Simulation summary

According to PBEsol, YRhC2 (Amm2, orthorhombic) has a volume of 13 Å³ per atom.
According to r2SCAN+rVV10, MnRuNiGa (I-4m2, tetragonal) has a volume of 13 Å³ per atom.
According to rVV10, HfNb2Se6 (P-31m, trigonal) has a volume of 24 Å³ per atom.
According to r2SCAN+rVV10, SrZn4 (I4/mmm) has a volume of 19 Å³ per atom.